Computed values

Crystal, System, Method, Remark, Result
H-terminated Si(110) (apart from the reaction site), "band of the symmetric Si-Cl stretch of Cl bonded to Si (mixed with the Si-Si stretch of SiH bonded to two Cl and Si; one mode per cell) at the reacting site after the step SiHCl3(g) → SiHCl2* + Cl* (at two bonded surface atoms (bare Si and bare Si)), cell covering 1.3 square nanometres", r2SCAN+rVV10, the product may have lower forms, ω_harm 531 cm⁻¹; harmonic wavenumber after deuteration (H → D) 515 cm⁻¹
amorphous SiO2 with 4.1 OH per nm², "band of the antisymmetric deformation of CH3 bonded to Si (4 modes per cell) at the reacting site after the step O-H* + SiMe3(NMe2) → O-SiMe2(NMe2)* + CH4, 1.5 nm² cell", PBEsol, "such values missed their lab check in r2SCAN+rVV10; one small patch, and a learned potential made the glass; the product may have lower forms", harmonic band position averaged over modes with intensities as weights 1378 cm⁻¹